Simulation summary

the aqueous oxidation of the In-As bond of In(OH)2(H2O)-AsH2 (a cluster model of InAs) by H2O2 (no further explicit waters, etchant at 1 mol/L, multistep oxidation) was studied in ωB97M-V/C-PCM//B3LYP-D4 (remark: this method missed its lab check; in ωB97M-V/SMD it lies below a neighboring minimum, so is no barrier from that side; includes the metal's uptake of water; the metal may hold too few waters), where its Gibbs energy of the second transition state relative to the separated reactants (2 H transfers, 25 °C) equals -202.7 kJ/mol. Within HISS, the Va_Hf-Va_O associate in m-HfO2 (oxygen site having 3 hafnium neighbours, mean distance 2.08 Å, excess of spin-up over spin-down worth 0 μB at charge -2 and 1 μB at charge -3, charge -2 relaxed to a metastable form) (remark: the host also self-traps holes; such values missed their lab check) is found to have an emission width at 0 K (hole capture at charge -3) of 0.53 eV. Within r2SCAN ΔSCF, an In atom (neighbours O at 2.05, 2.05, 2.06 and 2.18 Å; nearest metal In at 3.16 Å; 2.43 Å from the defect) at an O vacancy (charge +2; the missing O was bonded to 4 In; nearest metals In at 2.4 Å, In at 2.4 Å, In at 2.5 Å, In at 2.6 Å and Zn at 3.7 Å) in non-crystalline In-Zn oxide of metal composition In:Zn = 5:1 (remark: not checked against measurements; a learned potential made the glass; without the cell's charged background, about 0.2 eV higher per unit of positive charge) is found to have a core-level In 3d binding-energy shift (relative to its element's mean in the defect-free film) of 0.75 eV. Within RPBE//rev-vdW-DF2, the reaction Ru(acac)2(CO)2* → Ru(acac)2(CO)* + CO* on Al-terminated RuAl(100) precovered with 4.3 C2H5 per nm² (1.61 nm² cell, acac: acetylacetonate) is found to have an energy of the transition state relative to the gas-phase reactant of 5.14 eV. Within DD-PBE0 on HSE06 geometries, Co on Zr's site in monoclinic ZrO2 in P21/c (charge -1, spin 2, about C1 symmetry, nucleus: Zr with 7 O at 2.05 to 2.29 Å, 3.82 Å from the atom with the most spin) (remark: hardly checked against measurements for such a metal; the isotropic part lacks core polarization) is found to have an axial ⁹¹Zr hyperfine coupling b (A∥ = a + 2b) of -0.73 MHz. Within PBEsol, the band of the Al-N stretch of NH2 bonded to Al (2 modes per cell) at the reacting site after the step N-H* + Hf(NMe2)4 → N-Hf(NMe2)3* + HNMe2 on AlN(10-10) with 1 ML NH2 atop surface Al and 1 ML H atop surface N (one per site) (cell area 0.9 nm²) (remark: the product may have lower forms) is found to have a harmonic wavenumber (intensity-weighted mean) of 713 cm-1. An O atom (bonded to 1 In, 1 Ga and 1 Zn; 2.86 Å from the defect) at an O vacancy with one H 4.2 Å away (charge -1; as H on metal; the missing O was bonded to 2 In and 1 Zn; the metals nearest to the vacant site are In at 1.6 Å, In at 1.8 Å, Zn at 2.2 Å, Zn at 2.6 Å and In at 3.4 Å) in underdense amorphous InGaZnO4 of density 5.24 g/cm³ was studied in LAK on r2SCAN geometries (remark: such values missed their lab check; a learned potential made the glass; metals trap two of the electrons, and in HSE06 such forms are almost never as stable as charge +1), where its quadrupole coupling C_Q of ¹⁷O equals 4.46 MHz. Within r2SCAN, a Ga atom (bonded to 4 O at 1.81 to 1.90 Å) in amorphous Ga2O3 (a-Ga2O3) (quenched structure 8, no defects) (remark: such values missed their lab check; a learned potential made the glass) is found to have a quadrupole coupling C_Q of ⁷¹Ga of 21.3 MHz and a field-gradient asymmetry η of 0.35. the ZrF3-OSi(OH)3 + OH⁻ reaction in water (Zr–O bond breaking, Zr silicate cluster model) (hydrolysis reaction, 3 additional explicit waters, etchant concentration 1 mol/L) was studied in ωB97M-V/C-PCM//B3LYP-D4 (remark: this method missed its lab check; the change with temperature is unreliable; the metal has fewer neighbors than in many solids, so may react far more easily than its film; the metal may hold too few waters; ωB97M-V's barriers on metals are below measured ones; forms with a further bridge, which can be much lower, were left out), where its log10 of the Eyring rate per bond in s⁻¹ (80 °C, 1 mol/L of etchant) equals 3.6. Within r2SCAN, an O atom (bonded to 1 In and 4 Zn; 3.49 Å from the defect) at interstitial H (charge +1; as a hydroxyl; nearest metals Zn at 2.3 Å, Zn at 2.4 Å, Zn at 2.6 Å, Zn at 2.6 Å and Zn at 2.6 Å) in non-crystalline In-Zn oxide of metal composition In:Zn = 1:2 (remark: not checked against measurements; a learned potential made the glass; without the cell's charged background, about 0.2 eV higher per unit of positive charge; with the core hole its sign may differ) is found to have an initial-state O 1s binding-energy shift (relative to its element's mean in the defect-free film) of 0.17 eV and an initial-state O 1s binding-energy shift (relative to the same atom without the defect) of 0.19 eV. Within PBEsol on r2SCAN geometries, the Mg_Ta defect in TaC in Fm-3m (remark: not checked against measurements) is found to have a solution energy (against bulk Mg and bulk Ta) of 1.60 eV. Within r2SCAN-D4/SMD//B3LYP-D4 with no outer waters, the aqueous conversion of [Zr(HPO4)2(OH)(H2O)2]⁻ (pentagonal bipyramidal, singlet, ligand bound by 4 phosphoryl O, protonated at phosphoryl O ×2) to [Zr(HPO4)(H2PO4)(OH)2(H2O)]⁻ (octahedral, singlet, ligand bound by 3 phosphoryl O, protonated at phosphoryl O ×3) (balanced by liquid water; ligand, in any protonation state: phosphate) (remark: not checked against measurements) is found to have a standard Gibbs energy change at 25 °C of 0.0 kJ/mol. the reaction Ni(iPr-amd)2* → Ni(iPr-amd)* + iPr-amd* on Ni/Si-terminated NiSi(111) precovered with 2.6 Si per nm² (1.54 nm² cell, iPr-amd: N,N'-diisopropylacetamidinate) was studied in harmonic transition-state theory on r2SCAN+rVV10//rev-vdW-DF2 (remark: the same calculation in rev-vdW-DF2 missed its lab check on clean surfaces' barriers; the surface itself rearranges; the layer rearranges into a higher form than its reference, and a lower one may exist; the path may rise further; only an estimate, as no saddle converged; may be too fast, as any rise to the separated fragments isn't counted), where its log10 of the forward rate constant in s⁻¹ (200 °C) equals -2.8, its log10 of the forward rate constant in s⁻¹ (300 °C) equals 0.1 and its log10 of the forward rate constant in s⁻¹ (400 °C) equals 2.1. Within r2SCAN+rVV10, the Mn_i defect in B1 PbSe is found to have a Bader charge of the Mn atom (defect charge +2) of 1.02 e. Within PBEsol on HSE06 geometries, the Al_Zr-W_Hf associate in HfZrO4 in Pc (polar orthorhombic phase, Hf and Zr in alternate (001) planes, charge -3, spin 1, about C1 symmetry, nucleus: Zr with 7 O at 2.04 to 2.29 Å, 3.44 Å from the atom with the most spin) (remark: hardly checked against measurements for such a metal; the isotropic part is numerically unsure by about 3 MHz; the isotropic part lacks core polarization) is found to have an isotropic ⁹¹Zr hyperfine coupling a of -7.46 MHz. Within LAK on r2SCAN geometries, α-Ga2O3 (R-3c) with a 3.12% Hf fraction on the Ga sublattice (1.3×10²¹ cm⁻³) (non-SOC calculation, ordered array of neutral impurities, host at its undoped r2SCAN lattice constants) (remark: the same calculation in HSE06 missed its lab check) is found to have a calculated change in the band gap (undoped host with as many electrons in jellium) of -0.014 eV, an optical effective mass (undoped host with as many electrons in jellium) of 0.438 m_e and a unscreened plasma energy (undoped host with as many electrons in jellium) of 2.02 eV. Within transition-state theory on r2SCAN+rVV10, the reaction Si2H6(g) + H* → Si2H5* + H2(g) (exchange with a surface group; the molecule's Si atom gives one of its own H atoms to the leaving group, and takes the surface's) at a surface Sn atom next to Ge on Ge(001)-(2×1)-H surface (2.56 nm² surface cell) (remark: not checked against measurements) is found to have a log10 of the rate of crossing the barrier in s⁻¹ (from the gas at 1 Torr, per free site, 300 °C) of -12.6, a log10 of the rate of crossing the barrier in s⁻¹ (from the gas at 1 Torr, per free site, 400 °C) of -10.1, a log10 of the rate of crossing the barrier in s⁻¹ (from the gas at 1 Torr, per free site, 500 °C) of -8.3, a log10 of the rate constant of crossing the barrier in s⁻¹ (from the adsorbed state, 300 °C) of -4.5, a log10 of the rate constant of crossing the barrier in s⁻¹ (from the adsorbed state, 400 °C) of -1.8 and a log10 of the rate constant of crossing the barrier in s⁻¹ (from the adsorbed state, 500 °C) of 0.3. Within r2SCAN+rVV10, the etch reaction MnCl2(s) + PF3(g) → MnCl2(PF3)(g) of bulk crystalline MnCl2 in R-3m is found to have an overall reaction energy per atom removed of 1.93 eV. The Ge_Te defect in CdTe was studied in r2SCAN+rVV10 with HSE06 band edges (remark: may be too deep; unreliable, as a larger cell changes the relaxation energy greatly), where its relaxation energy (electron capture at charge +2) equals 1.45 eV. Within PW6B95-D3(BJ)//ωB97X-D3(BJ), the gas-phase reaction WF6 + Si(OH)3(Si(OH)3) → W(Si(OH)3)F5 + SiF(OH)3 (second reactant: a molecular model of an oxygen vacancy, which is an Si-Si bond; surface modeled: silica) (remark: not checked against measurements) is found to have a reaction enthalpy at 298 K of -29.6 kJ/mol. Within ωB97M-V//ωB97X-D3(BJ), the gas-phase dissociation Mn(OH)(acac)⁺ → Mn(OH) + acac⁺ (rearranged) (acac: acetylacetonato) (remark: not checked against measurements) is found to have a dissociation energy at 0 K of 5.15 eV. Within rev-vdW-DF2, CH3CH* → CH3C* + H* on the Al-terminated Ni2Al3(10-11) surface (remark: not checked against measurements) is found to have a reaction energy (each species adsorbed separately) of -0.39 eV. Within HSE06, a silicon dangling bond with three oxygen back bonds near the interface between SiO2 and the polar surfaces of 4H-SiC (4.6 Å into the amorphous SiO2 from interface 1, the Si face, (0001), of 4H-SiC against SiO2, total charge 0, reaction: Si• + H2S → Si-SH + H) (remark: one path at one site in one model; an end point may not be fully relaxed; the path dips below its start; not checked against measurements) is found to have an energy of the initial state relative to the neutral dangling bond alone and H2S in the gas of 0.29 eV. H2O2/F⁻ oxidation of the Si-Si bond in the silicon cluster model SiH(OH)2-SiH3, in water (nonconcerted oxidation, 3 additional explicit H₂O, 1 M preformed etchant complex) was studied in ωB97M-V/SMD//B3LYP-D4 (remark: this method missed its lab check; the change with temperature is unreliable), where its Gibbs energy barrier at 80 °C (largest rise from the reactants or any minimum reached first) equals 73.5 kJ/mol and its log10 of the Eyring rate per bond in s⁻¹ (80 °C, 1 mol/L of preassociated etchant) equals 2.0.